First-principles data

Formula; Method; Interfacial energy [J/m^2]
V3Pd contact on Si(111); DFT-r2SCAN; -0.27
PdSn4 contact on InGaP2(110); DFT-r2SCAN; 0.54
Pt contact on β-Ga2O3(010); DFT-r2SCAN; 2.34
RuGa contact on AlGaN2(000-1); DFT-r2SCAN; 2.25